HSE06 gives tetragonal Ca2Sb (I4/mmm, #139) a calculated band gap of 0.43 eV.